Simulation summary

the reaction SiH2SiH2* → 2 SiH2* on Si-terminated Mo5Si3(110) was studied in optB88-vdW//rev-vdW-DF2 (remark: the same calculation in rev-vdW-DF2 missed its lab check; the saddle has no imaginary mode on a rigid slab), where its activation energy from the adsorbed reactant equals 0.37 eV.

Within r²SCAN+rVV10//rev-vdW-DF2, the reaction MoCp(CO)* → Mo(Cp)* + CO* on Mo(321) (remark: the same calculation in rev-vdW-DF2 missed its lab check; the barrier may be far too high, as the path may not begin at the reactant's lowest pose) is found to have an activation energy from the adsorbed reactant of 0.83 eV.

Within optB88-vdW//rev-vdW-DF2, the reaction Ti(CH3CH(CH3)O)3(CH3C(CH3)O)* → Ti(CH3CH(CH3)O)3* + CH3C(CH3)O* on Al-terminated Al3Ti(110) (remark: the same calculation in rev-vdW-DF2 missed its lab check) is found to have an activation energy from the adsorbed reactant of 1.04 eV.

Within r²SCAN+rVV10//rev-vdW-DF2, the reaction AlH(CH3)Cl* → Al(CH3)Cl* + H* on Al-terminated Al3Ta(110) (remark: the same calculation in rev-vdW-DF2 missed its lab check; the top lies below the separated reactants or products) is found to have an activation energy from the adsorbed reactant of 0.51 eV and a saddle-point energy with respect to the gaseous reactant of -1.70 eV.

loss of the cyclo-CH$_2$CHCHCHCHCH ligand from Ru(cyclo-CH$_2$CHCHCHCHCH)(C$_6$H$_6$)* to the Ru(0001) surface, leaving Ru(C$_6$H$_6$)* was studied in RPBE//rev-vdW-DF2 (remark: the barrier may be far too high, as the path may not begin at the reactant's lowest pose), where its activation energy from the adsorbed reactant equals 0.09 eV.

the reaction cyclo[CCCCHCHCH]* → CCHCHCHCC* on Si-terminated tetragonal WSi2(112) was studied in RPBE//rev-vdW-DF2 (remark: the barrier may be too low, as DFT didn't follow the whole path), where its activation energy from the adsorbed reactant equals 3.05 eV.

Within r²SCAN+rVV10//rev-vdW-DF2, scission of chemisorbed SiH into H and Si adatoms on Si-terminated Mo$_3$Si(110) (remark: the same calculation in rev-vdW-DF2 missed its lab check) is found to have an activation energy from the adsorbed reactant of 0.39 eV.

the reaction IrF* → Ir* + F* on Ir(111) precovered with 3.9 CO per nm² (1.03 nm² surface supercell) was studied in rev-vdW-DF2 (remark: this method missed its lab check on clean surfaces' barriers; the top lies below the separated reactants or products), where its activation energy from the adsorbed reactant equals 1.26 eV, its reverse E$_a$ relative to isolated adsorbed products equals -0.13 eV and its TS energy shift, covered minus clean surface, gas-referenced equals 0.29 eV.